According to DFT-PBEsol, interstitial Fe diffusion in monoclinic ordered Hf$_{0.5}$Zr$_{0.5}$O$_2$ (Pc, monoclinic) (an ordered alloy, path: the lowest for long-range travel along one line, charge 0) (remark: not checked against measurements) has an activation barrier for hopping of 1.71 eV.
According to r²SCAN ΔSCF on r²SCAN+rVV10 geometries, a C atom (in C6O6W; bonded to O and W, and to N of the surface) of reacted W(CO)6 (inserted into a surface Si-N bond) on non-crystalline Si$_3$N$_4$ functionalized with NH$_2$ at 4.3 groups/nm² and NH at 4.3 groups/nm² (coverage 0.86 per nm²) (remark: its lab check passed, but had no case like this; one small patch, and a learned potential made the glass; the surface is metastable, as it has a lower form; other products may be lower; less sure, as electrons probably drifted into a level that the hole pulls down) has a BE(C 1s) relative to E$_{vac}$ of the surface prior to adsorption (single-line experimental calibration) of 290.42 eV.
According to HSE06 on r²SCAN+rVV10 geometries, the 180° domain wall on (010) in polar orthorhombic (Pca21) Hf0.5Zr0.5O2 (with the tetragonal pattern reversed and the polar layers shifted by half a cell, cations ordered in planes that alternate along c, at -2% biaxial strain across the polar axis) (remark: not checked against measurements) has a wall energy of 330.1 mJ/m² and a DW motion barrier for a uniform one-step displacement of the whole wall, O confined to its cation tetrahedron of 269.5 mJ/m².
According to PW6B95-D3(BJ)//ωB97X-D3(BJ), the entrance-channel complex of the gas-phase MoCl$_4$ + N$_2$H$_4$ → Mo(NH$_2$NH)Cl$_3$ + HCl protolysis (triplet) (remark: not checked against measurements) has a ΔH_298 with respect to the isolated reactants of -110.6 kJ/mol.
At the r²SCAN-D4/SMD//B3LYP-D4 level, the aqueous cleavage of the Ge-O bond of GeCl(OH)2-OGeH3 (a cluster model of GeO2) by H3PO4 (3 further explicit waters, etchant at 1 mol/L, associative path) (remark: this method missed its lab check; the change with temperature is unreliable; rough, as its top isn't a saddle) shows a log10 of the reaction rate per bond in 1/s from the Eyring equation at 80 °C with 1 M etchant of 6.7 and a log10 of the reaction rate per bond in 1/s from the Eyring equation at 160 °C with 1 M etchant of 5.7.
According to hybrid DFT (HSE06), Pt on Cu's site in Cu2O (Pn-3m) has a distance between Pt and its nearest neighbor O in the +1 charge state of 2.01 Å, a Pt off-site displacement, q = +1 of 0.01 Å, a distance between Pt and its nearest neighbor O in the 0 charge state of 2.02 Å, a Pt off-site displacement, q = 0 of 0.01 Å, a distance between Pt and its nearest neighbor O in the -1 charge state of 2.01 Å and a Pt off-site displacement, q = -1 of 0.01 Å.
According to r²SCAN+rVV10, polar o-Hf$_{0.5}$Zr$_{0.5}$O$_2$ with 12.5% of the cations replaced by Sn (stress-free, one quasi-random Hf14Zr14Sn4O64 cell) has a direction-averaged clamped-strain static permittivity of 22.9, a static k value along the long a-axis at fixed strain of 19.2, an ε$_b$ at fixed strain (static) of 24.2 and a static dielectric constant parallel to the polarization axis c at constant strain of 25.4.
According to DD-PBE0 on HSE06 geometries, the In–vacancy pair in c-Si (charge -1, spin 1, about D3d symmetry, nucleus: Si with 3 Si at 2.35 to 2.39 Å and 1 In at 2.83 Å, with the most spin, mean of 6 alike) (remark: the isotropic part lacks core polarization) has a ²⁹Si Fermi contact term of -86.2 MHz and a silicon-29 dipolar hyperfine coupling constant (A∥ − A$_{iso}$)/2 of -10.1 MHz.